First-principles data

compound	space group	case	functional	remark	result
Zn in place of one Co atom 3.0 Å below the Co/Si-terminated CoSi(100) surface	-	-	BEEF-vdW on rescaled rev-vdW-DF2 geometries	the same calculation in rev-vdW-DF2 missed its lab check on pure metals	E_segr from a like site at 4.3 Å depth to this site (negative if exothermic) -0.28 eV
C	Fd-3m	Tl substituting for C at the (111) coherent twin boundary, charge state -1	r2SCAN meta-GGA	not checked against measurements	segregation energy at the site closest to the fault plane (negative = bound) -0.637 eV
Mo	Im-3m	Mo-site Ir at the energy barrier top for 1/2[1-11] shear on (110)	PBEsol on r²SCAN geometries	not checked against measurements	segregation energy at the site closest to the fault plane (negative = bound) -0.766 eV
AlN	P63mc	Sn solute atom at an Al lattice site near the I1 SF on (0001), charge state +1	PBEsol on r²SCAN geometries	not checked against measurements	dopant segregation energy at the site closest to the fault plane, taken from the side of the polar fault with the lower dopant energy, negative values meaning segregation is favored 0.006 eV; minimum segregation energy over sites near the planar fault, for the side of the polar fault on which the defect has the lower energy, negative if bound to the fault 0.004 eV
GaSb	F-43m	Ge substituting for Sb at the (111) coherent twin boundary, twinned by rotation, not reflection, net charge -1	PBEsol on r²SCAN geometries	not checked against measurements	dopant segregation energy at the site closest to the fault plane, taken from the side of the polar fault with the lower dopant energy, negative values meaning segregation is favored 0.034 eV; minimum segregation energy over sites near the planar fault, for the side of the polar fault on which the defect has the lower energy, negative if bound to the fault 0.000 eV
Ga in place of one Ir atom 0.6 Å below the Si-terminated IrSi(011) surface	-	axes b < a < c, Ga relaxes off the site	r²SCAN+rVV10 on rescaled rev-vdW-DF2 geometries	the same calculation in rev-vdW-DF2 missed its lab check on pure metals; reference state: a whole plane shifted sideways, so it may depend on the slab's size	E_segr from a like site at 3.5 Å depth to this site (negative if exothermic) -0.40 eV
SiC	F-43m	Ga on Si's site at the extrinsic stacking fault on (111), charge -1	PBEsol on r²SCAN geometries	not checked against measurements	dopant segregation energy at the site closest to the fault plane, taken from the side of the polar fault with the lower dopant energy, negative values meaning segregation is favored 0.102 eV; minimum segregation energy over sites near the planar fault, for the side of the polar fault on which the defect has the lower energy, negative if bound to the fault -0.020 eV
Ge	Fd-3m	In_Ge at the (111) intrinsic stacking fault, charge state 0, with its electron or hole retained, as under heavy doping	HSE06 on r²SCAN geometries (VASP)	not checked against measurements; the cell has little or no gap	segregation energy at the site closest to the fault plane (negative = bound) -0.106 eV